DFT results

1. Ti₂HfMoSi₄ (Pmm2): GGA-PBEsol (remark: doubtful: it includes the strain energy of another functional's geometry) formation energy -0.5 eV atom⁻¹
2. Co4PtGe (P-6m2): DFT-LDA (remark: doubtful: it includes the strain energy of another functional's geometry) formation energy 0.0 eV atom⁻¹
3. FeCo₂Pt₄ (R-3m): GGA-PBEsol formation energy -0.1 eV atom⁻¹
4. ScHf₂NbO₈ (Cmm2): GGA-PBE (remark: doubtful: it includes the strain energy of another functional's geometry) formation energy -3.3 eV atom⁻¹
5. Ge₂CO₆ (C222): AM05 formation energy -1.2 eV atom⁻¹
6. Bi₃AlO₆ (R3): PBE+D3(BJ) (remark: doubtful: it includes the strain energy of another functional's geometry) formation energy -1.6 eV atom⁻¹
7. ZrHfNbN₃ (Imm2): GGA-PBEsol formation energy -1.7 eV atom⁻¹
8. SnSi₂C₃ (P3m1): MACE-MPA-0+D3(BJ) (machine-learned potential) formation energy 0.1 eV atom⁻¹
9. defect chalcopyrite MnGa₂S₄: PET-OMat-S (machine-learned potential) formation energy -0.7 eV atom⁻¹
10. Ti₂GaB (P6₃/mmc): PET-OMAD-S (machine-learned potential) formation energy -0.4 eV atom⁻¹
11. ThY (Pm-3m): SevenNet-0 (machine-learned potential) formation energy 0.1 eV atom⁻¹
12. C15 SrPd₂: PET-OMat-S (machine-learned potential) formation energy -0.6 eV atom⁻¹
13. HfZrS₃O (Immm), Imm2 ordering, 57% unlike pairs: GGA-PBE formation energy -1.8 eV atom⁻¹
14. TaNbN₂ (Amm2): r²SCAN formation energy -1.3 eV atom⁻¹
15. HfTiZr₂O₈ (C222): GGA-PBEsol formation energy -3.4 eV atom⁻¹
16. InAlAsBi (P3m1): PET-MAD-S 1.6 (machine-learned potential) formation energy -0.2 eV atom⁻¹